Simulation summary

formula	symmetry	system	method	remark	result
tetragonal Sr$_{2}$PtNSb	#123	$\mathrm{Pb_{Sb}}$ defect, 1 in 6	HSE06	-	ΔE$_{sub}$ 1.12 eV
tetragonal Zr$_{2}$CuS$_{4}$	#141	$\mathrm{Zn_{Cu}}$ defect, 1 in 4	PBEsol	-	electronic DOS in a window of about ±0.4 eV centered on the Fermi energy 0.391 states/eV per atom
As5P3	P1	-	LDA	doubtful: it relaxed to a cell whose proportions differ from the given one's by over 8%	G$_{H}$ 22.93 GPa; Young's modulus (Voigt–Reuss–Hill average) 57.70 GPa; highest Gamma-point phonon wavenumber of the calculated cell 346.5 cm⁻¹; Poisson's ratio (Hill) 0.258
Hg6ZnSe3Te4	Cm	neutral Te vacancy (site 1 of 4), 42-atom cell	HISS	-	computed energy separation between the highest filled and lowest empty states 0.141 eV
(110)-oriented monoclinic Y$_{4}$N$_{2}$STe$_{2}$ surface	#12	11.1 Å film	r2SCAN+D3(BJ)	-	IP 4.98 eV
monoclinic Ca$_{2}$Pd$_{6}$Ga	#12	$\mathrm{In_{Pd}}$ defect (11-fold site), 1 in 24	r2SCAN	-	ΔE$_{sub}$ -0.30 eV
orthorhombic AgCu$_{9}$	#47	-	r2SCAN	-	lattice parameter a 2.583 Å; unit-cell parameter b 3.574 Å; unit-cell parameter c 13.06 Å; density 9.359 g/cm3; ⟨d$_{NN}$⟩ 2.513 Å; shortest interatomic contact 2.494 Å
trigonal Mg$_{6}$Ir$_{2}$Ag	#164	-	PBEsol	-	lowest q = 0 optical phonon frequency ν$_{opt}$ (minus sign if imaginary) 55.20 cm⁻¹
(100)-oriented tetragonal Cs$_{2}$AuMnBr$_{6}$ surface	#139	3.9 Å film	PET-OMat-S (machine-learned potential)	-	surface energy γ 0.06 J/m2
monoclinic Mg$_{2}$HgZn$_{2}$S$_{5}$	#8	$\mathrm{V_{Mg}}^{0}$ defect (site 1 of 2), 30-atom cell	DD-r2SCANH	doubtful: the moment doesn't fit the electron count, so bands are partly filled on this k-mesh	computed largest energy gap near the Fermi level 2.183 eV; computed energy separation between the highest filled and lowest empty states 0.000 eV; total magnetic moment per cell 1 Bohr magnetons; largest single-site spin moment (m$_{max}$) 0.421 Bohr magnetons
tetragonal molybdenum oxide tetrachloride	#79	$\mathrm{P_{O}}$ defect, 1 in 4	rVV10	-	ΔE$_{sub}$ 4.79 eV
monoclinic La$_{3}$Y$_{2}$ScO$_{9}$	#8	$\mathrm{Zr_{Y}}$ defect (site 2 of 2), 1 in 4	PBEsol	-	total magnetic moment per cell 1 Bohr magnetons; largest single-site spin moment (m$_{max}$) 0.052 Bohr magnetons
PbSnSeTe	P2/m	-	HISS	-	computed largest energy gap near the Fermi level 0.226 eV; computed energy separation between the highest filled and lowest empty states 0.226 eV
TaW2Mo4	I4mm	(110) surface, 11.1 Å film	PET-MAD-S 1.6 (machine-learned potential)	-	surface energy γ 3.11 J/m2
(010)-oriented monoclinic GdO$_{2}$ surface	#12	5.8 Å film	HSE06	-	IP 4.68 eV
Pd3AgCu2	P-3m1	-	EAM (force field)	-	mean atomic volume 14.3 Å³/atom
rhombohedral Sr$_{2}$Pd$_{3}$Ge	#166	$\mathrm{Ge_{Pd}}^{0}$ defect, 24-atom cell, from the pure elements	SevenNet-0 (machine-learned potential)	-	ΔE$_{f}$ 0.52 eV
(010)-oriented orthorhombic ScAgSnS$_{3}$ surface	#63	6.8 Å film	r2SCAN	doubtful: it includes the strain energy of another functional's geometry	surface energy γ 0.18 J/m2
rhombohedral Ni$_{2}$CuGe$_{4}$	#166	-	SevenNet-0 (machine-learned potential)	-	lowest q = 0 optical phonon frequency ν$_{opt}$ (minus sign if imaginary) 50.39 cm⁻¹
L12 FePd3	Pm-3m	Re substituting for Pd, 1 in 24	PBEsol	doubtful	electronic DOS in a window of about ±0.4 eV centered on the Fermi energy 1.035 states/eV per atom; DOS spin polarization near E$_{F}$ -44.92 %; total magnetic moment per cell 30.82 Bohr magnetons; largest single-site spin moment (m$_{max}$) 3.298 Bohr magnetons
La3Cr2N6	I4/mmm	(101) surface, 3.7 Å film	HSE06	doubtful	largest single-site spin moment (m$_{max}$) 1.524 Bohr magnetons
monoclinic Sr$_{3}$CaS$_{2}$Cl$_{4}$	#6	-	HSE06+D3(BJ)	-	computed band gap 4.77 eV
NbAu2	P6/mmm	(11-20) surface, 6.9 Å film	PBEsol	-	electronic DOS in a window of about ±0.2 eV centered on the Fermi energy 1.015 states/eV per atom
(100)-oriented tetragonal Ir$_{8}$Pt surface	#139	12.2 Å film	SevenNet-l3i5 (machine-learned potential)	-	surface energy γ 2.50 J/m2
V8Zn	I4/mmm	-	LDA	-	electronic DOS in a window of about ±0.4 eV centered on the Fermi energy 1.267 states/eV per atom
trigonal bismuth selenide bromide	#156	two-dimensional crystal, 4 layers	TPSS	doubtful	IP 5.31 eV
Cu6SnO8	Fm-3m	neutral Sn-on-Cu antisite, 30-atom cell	r2SCAN	-	electronic DOS in a window of about ±0.4 eV centered on the Fermi energy 0.430 states/eV per atom
MnFe2F8	I-42m	(101) surface, 8.7 Å film	BEEF-vdW	not the ground state	E$_{vac}$ − E$_{F}$ 7.63 eV
orthorhombic Zr$_{3}$AlS	#63	$\mathrm{S_{i}}^{0}$ defect, 30-atom cell, from the pure elements	PBEsol	-	ΔE$_{f}$ -0.89 eV
Na2ZrTeO6	R-3	In substituting for Zr, 1 in 4	DD-RSH-CAM	doubtful	total magnetic moment per cell 0.500 Bohr magnetons; largest single-site spin moment (m$_{max}$) 0.070 Bohr magnetons
tetragonal Fe$_{2}$PtNi	#139	-	HSE06	-	electronic DOS in a window of about ±0.2 eV centered on the Fermi energy 0.432 states/eV per atom; DOS spin polarization near E$_{F}$ -56.83 %; largest single-site spin moment (m$_{max}$) 3.347 Bohr magnetons
trigonal KMnVF$_{6}$	#149	-	SevenNet-0 (machine-learned potential)	-	elastic constant C$_{44}$ 10.73 GPa; Poisson's ratio (Hill) 0.327; v$_{L}$ (polycrystal) 3.994 km s⁻¹; transverse wave speed c$_{T}$ in a polycrystalline solid 2.027 km s⁻¹; Debye temperature from elastic constants 262.8 K